{"formula": "uranium arsenide (U3As4)", "sg": "#220", "case": "Pb_{As} defect, 1 in 16", "xc": "rVV10", "density of electronic states g(E) within roughly 0.4 eV on either side of the Fermi level [states/eV per atom]": 1.752, "electron spin polarization in an energy window around E_F [%]": 73.79, "total magnetization of the cell [μ_B]": 23.5, "largest on-site spin moment [μ_B]": 1.784}
{"formula": "ScMoO4F(001) surface", "sg": "#12", "case": "14.8 Å film", "xc": "r2SCAN+D3(BJ)", "γ_surf [J m⁻²]": 0.6}
{"formula": "sodium lithium oxide (NaLi5O6)", "sg": "#155", "xc": "OFR2", "average electron effective mass [m_e]": 0.68}
{"formula": "Cs2PtH4", "sg": "P42/mnm", "case": "(100) surface, 12.2 Å film", "xc": "DFT-r2SCAN", "computed band gap [eV]": 3.3}
{"formula": "MgSc2MnO6", "sg": "R-3", "xc": "CHGNet 0.3.0 (machine-learned potential)", "B_0 [GPa]": 117}
{"formula": "Ta3Cr intermetallic", "sg": "#123", "xc": "LDA (VWN)", "density of electronic states g(E) within roughly 0.4 eV on either side of the Fermi level [states/eV per atom]": 1.152}
{"formula": "NbV4In intermetallic", "sg": "#216", "xc": "DFT-HSE06", "density of electronic states g(E) within roughly 0.4 eV on either side of the Fermi level [states/eV per atom]": 0.868}
{"formula": "magnesium nickel silicide (MgNiSi)", "sg": "#129", "case": "neutral Mg_{i} defect, 48-atom cell, from the pure elements", "xc": "optB86b-vdW", "remark": "doubtful: it includes the strain energy of another functional's geometry", "defect formation enthalpy ΔH_f [eV]": 1.0}
{"formula": "sodium zinc antimonide (NaZnSb)", "sg": "#129", "case": "neutral V_{Na} defect, under -1.5% of biaxial strain in the (001) plane, 24-atom cell", "xc": "DFT-PBEsol", "density of electronic states g(E) within roughly 0.4 eV on either side of the Fermi level [states/eV per atom]": 0.178}
{"formula": "tantalum niobium oxide (TaNb2O6)", "sg": "#136", "case": "(001) face, 4.4 Å film", "xc": "DFT-r2SCAN", "WF [eV]": 2.9}
{"formula": "vanadium cobalt nickel silicide (VCo2NiSi5)", "sg": "#44", "case": "(100) face, 5.6 Å film", "xc": "DFT-PBEsol", "computed band gap [eV]": 0.0}
{"formula": "Au3Ag5In4", "sg": "P3m1", "case": "neutral Ag vacancy (next to 9 Ag and 3 In), 48-atom cell, from the pure elements", "xc": "SevenNet-l3i5 (machine-learned potential)", "defect formation enthalpy ΔH_f [eV]": 0.4}
{"formula": "Sn2BiSbTe5(010) surface", "sg": "#8", "case": "12.4 Å film", "xc": "rSCAN", "E_vac − E_CBM [eV]": 4.0}
{"formula": "YRuGa3 intermetallic", "sg": "#221", "case": "Zn_{Ga} defect (10-fold site), 1 in 18", "xc": "DFT-HSE06", "ΔE_sub [eV]": 0.6}
{"formula": "CaMg5Pt6 intermetallic", "sg": "#65", "case": "(010) face, 12.7 Å film", "xc": "DFT-r2SCAN", "WF [eV]": 4.0}
{"formula": "Pt4AgZn5", "sg": "P4/mmm", "case": "(101) surface, 8.4 Å film", "xc": "DFT-r2SCAN", "computed band gap [eV]": 0.0}
{"formula": "Ta2W", "sg": "I4/mmm", "case": "(001) surface, 14.6 Å film", "xc": "r2SCAN+SOC", "density of electronic states g(E) within roughly 0.2 eV on either side of the Fermi level [states/eV per atom]": 0.734}
{"formula": "FeCoNi3 intermetallic", "sg": "#107", "xc": "DFT-PBEsol", "B_0 [GPa]": 221}
{"formula": "Ti2Al5 intermetallic", "sg": "#139", "case": "neutral Al_{i} defect, 35-atom cell", "xc": "DFT-r2SCAN", "maximum atomic displacement in the host lattice [Å]": 1.012}
{"formula": "yttrium hafnium boride (YHfB4)", "sg": "#164", "case": "Zr_{Hf} defect, 1 in 9", "xc": "DFT-PBEsol", "density of electronic states g(E) within roughly 0.4 eV on either side of the Fermi level [states/eV per atom]": 0.226}
{"formula": "SnGeSi4", "sg": "I-4m2", "case": "Bi substituting for Sn, 1 in 5", "xc": "MACE-MPA-0 (machine-learned potential)", "ΔE_sub [eV]": 0.8}
{"formula": "cadmium telluride (CdTe)", "sg": "#136", "case": "(101) face, 11.9 Å film", "xc": "HSE12+SOC", "E_vac − E_VBM [eV]": 5.8, "expt.": "CdTe (F-43m): ionisation energy 5.7 eV"}
{"formula": "cadmium mercury zinc telluride (CdHgZn3Te5)", "sg": "#8", "xc": "PET-OMAD-S (machine-learned potential)", "remark": "without LO-TO splitting", "maximum zone-center phonon frequency (no LO-TO splitting) [cm^-1]": 184}
{"formula": "ilmenite-type CaSnO3", "case": "Lu_{Ca} defect, 1 in 8", "xc": "DFT-HSE06", "remark": "doubtful: it includes the strain energy of another functional's geometry", "ΔE_sub [eV]": 0.5}
{"formula": "Co2PtNi8", "sg": "C2/m", "case": "(001) surface, 10.7 Å film", "xc": "BEEF-vdW", "remark": "doubtful: it includes the strain energy of another functional's geometry", "γ_surf [J m⁻²]": 2.4}
{"formula": "Sc4WRu5 intermetallic", "sg": "#123", "case": "(101) face, 12.3 Å film", "xc": "DFT-PBEsol", "WF [eV]": 3.5}
{"formula": "Lu4Se3S", "sg": "Pm-3m", "case": "neutral Lu vacancy (next to 2 S and 4 Se), 32-atom cell, from the pure elements", "xc": "DFT-HSE06", "remark": "doubtful: it includes the strain energy of another functional's geometry", "defect formation enthalpy ΔH_f [eV]": -0.5}
{"formula": "Al3BP4", "sg": "Cm", "xc": "PET-MAD-S 1.6 (machine-learned potential)", "enthalpy of formation [eV/atom]": -0.5}
{"formula": "lithium lead oxide (Li2PbO3)", "sg": "#15", "case": "(010) face, 4.6 Å film", "xc": "DFT-r2SCAN", "γ_surf [J m⁻²]": 1.6}
{"formula": "VW2Si6", "sg": "C222", "case": "(001) surface, 19.3 Å film", "xc": "TASK", "WF [eV]": 3.9}
{"formula": "Pt3Al", "sg": "I4/mcm", "case": "Co substituting for Al, 1 in 8", "xc": "DFT-PBEsol", "ΔE_sub [eV]": 3.2}
{"formula": "tin silicide (Sn7Si5)", "sg": "#6", "case": "neutral Sn_{Si} defect (site 4 of 5), 24-atom cell, Si-rich", "xc": "TM", "remark": "doubtful: it includes the strain energy of another functional's geometry", "defect formation enthalpy ΔH_f [eV]": -0.5}